Computed values

* one Ta atom on free-standing monolayer 1H-MoTe2 with O in place of one Te of the upper face, at the transition state for passing through: r2SCAN+rVV10 (remark: the spin state depends on the k-mesh; the top is a crossing of two electronic states; the path crosses beside the opening) Hirshfeld spin moment of Ta 1.43 Bohr magnetons, total magnetic moment 1 Bohr magnetons